Computed values

RPBE predicts that the Σ9 (221)[1-10] symmetric tilt grain boundary in fcc Cu (pulled along its normal at 0 K with the lateral lattice held, 40-site bicrystal 2.5 Å across at its narrowest with boundaries 12 Å apart, 450 eV cutoff, strain counted from the clean bicrystal's length, tension positive) has a normal stress at 0% strain of -0.1 GPa, a normal stress at 3% strain of 4.2 GPa, a normal stress at 6% strain of 7.3 GPa and a normal stress at 9% strain of 9.9 GPa.